Task: estimate the DFT-r2SCAN result for SbNO (I212121) (remark: without LO-TO splitting).
Answer: top optical phonon 866 cm-1

Q: What does DFT-HSE06 give for Hg2Au2Ba3As4 (P-3m1) (remark: without LO-TO splitting)?
A: The top optical phonon is 150 cm-1.

Q: What does HSE12s give for GaSb3N3As (P3m1) (remark: doubtful: this method may have relaxed the cell to another structure than the given one; without LO-TO splitting)?
A: The top optical phonon is 652 cm-1.

Q: What does BEEF-vdW give for SnGeSe4 (C2/m) (remark: without LO-TO splitting)?
A: The top optical phonon is 259 cm-1.

Task: estimate the DFT-PBEsol result for Sn4GeTe5 (I4) (remark: doubtful: the cells may differ in a second way, such as a distortion that only some of them made, so their differences needn't come from the stated change; without LO-TO splitting).
Answer: top optical phonon 116 cm-1

Q: What does PET-OMat-S+D3(BJ) (machine-learned potential) give for LiLa5S8 (I-4) (remark: without LO-TO splitting)?
A: The top optical phonon is 291 cm-1.

Q: What does DFT-PBEsol give for CdLi2SiSe2Te2 (Fmm2) (remark: without LO-TO splitting)?
A: The top optical phonon is 404 cm-1.

Q: What does DFT-PBEsol give for Ni3Si (Pm-3m) (+2% uniaxial strain along [110], other dimensions held) (remark: without LO-TO splitting)?
A: The top optical phonon is 326 cm-1.

Q: What does DFT-HSE06 give for ZrV3P2 (I4mm) (remark: without LO-TO splitting)?
A: The top optical phonon is 443 cm-1.

Task: estimate the DFT-HSE06 result for K2H2Se (C2/c) (remark: doubtful: two programs disagree under PBEsol; without LO-TO splitting).
Answer: top optical phonon 4246 cm-1

Task: estimate the DFT-PBEsol result for Al2Ga3N3P2 (R3m) (on the lattice of Ga3Al2N3As2) (remark: without LO-TO splitting).
Answer: top optical phonon 657 cm-1

Q: What does PET-OMat-S (machine-learned potential) give for ZnMoNb2 (P4/mmm) (remark: without LO-TO splitting)?
A: The top optical phonon is 238 cm-1.

Task: estimate the PET-OMAD-S (machine-learned potential) result for Ga3CuP2Se2 (P-4m2) (remark: without LO-TO splitting).
Answer: top optical phonon 357 cm-1

Q: What does DFT-HSE06 give for ZnCd2S2Te (P3m1) (remark: without LO-TO splitting)?
A: The top optical phonon is 298 cm-1.

Task: estimate the DFT-HSE06 result for CuMoZr2 (P4/mmm) (on the lattice of Zr2MoAu) (remark: doubtful; without LO-TO splitting).
Answer: top optical phonon 209 cm-1

Q: What does optPBE-vdW give for TaPd2 (Immm) (+3.6% biaxial strain in the (001) plane, other dimensions held) (remark: without LO-TO splitting)?
A: The top optical phonon is 180 cm-1.